First-principles data

compound & symmetry & functional & remark & result \\
\hline
rhombohedral MgZnS$_2$ & R3m & r2SCAN+D3(BJ) & doubtful: it includes the strain energy of another functional's geometry & formation enthalpy -1.36 eV/atom \\
PdCuIn4 & I422 & PET-OMat-S (machine-learned potential) & - & compression modulus 66 GPa \\